Relaxed structures from a DFT study of the gas-phase oxidative addition CoCl2 + N2H4 → Co(NH2)2Cl2

They can include metastable forms and fragments. Learned potentials proposed many of the starting structures.

A free molecule (2 Cl, 1 Co, 4 H and 2 N atoms, sextet), relaxed in ωB97X-D3(BJ):
9
pbc="F F F"
Co 0.13 0.647 -0.445
Cl -1.57 1.665 -1.324
Cl 2.165 1.35 -0.692
N 0.052 -1.217 -0.903
H 0.85 -1.849 -0.908
H -0.791 -1.712 -1.188
N -0.21 0.413 1.44
H 0.509 0.282 2.149
H -1.133 0.421 1.871

A free molecule (2 Cl, 1 Co, 4 H and 2 N atoms, quartet), relaxed in ωB97X-D3(BJ):
9
pbc="F F F"
Co 0 -0.002 0.001
Cl 0.659 1.454 1.458
Cl -0.657 -1.456 -1.457
N -0.215 -1.241 1.336
H -0.023 -1.041 2.314
H -0.538 -2.189 1.165
N 0.215 1.241 -1.337
H 0.017 1.044 -2.314
H 0.542 2.189 -1.166

A free molecule (2 Cl, 1 Co, 4 H and 2 N atoms, doublet), relaxed in ωB97X-D3(BJ):
9
pbc="F F F"
Co -0.72 0.201 0.068
Cl -0.473 1.752 1.549
Cl -1.558 -1.184 -1.359
N -0.022 -1.024 1.046
H 0.621 -0.741 1.778
H 0.189 -1.917 0.612
N 0.328 0.939 -1.075
H 0.595 0.401 -1.893
H 1.04 1.572 -0.728

The reactants' complex (2 Cl, 1 Co, 4 H and 2 N atoms, quartet), relaxed in ωB97X-D3(BJ):
9
pbc="F F F"
Co 0.606 -1.253 0.833
Cl 2.434 -0.099 1.044
Cl -0.644 -2.986 1.095
N -0.461 -0.016 -0.468
H -0.131 -0.168 -1.421
H -1.434 -0.308 -0.425
N -0.374 1.352 -0.061
H 0.582 1.51 0.246
H -0.577 1.967 -0.842

An intermediate (2 Cl, 1 Co, 4 H and 2 N atoms, quartet), relaxed in ωB97X-D3(BJ):
9
pbc="F F F"
Co 1.018 0.139 1.02
Cl -0.065 -0.702 2.726
Cl 2.61 1.045 -0.176
N -0.254 -0.755 -0.461
H -0.244 -1.093 -1.417
H -0.911 -1.279 0.108
N -0.553 0.645 -0.349
H -0.054 1.148 -1.076
H -1.546 0.852 -0.375
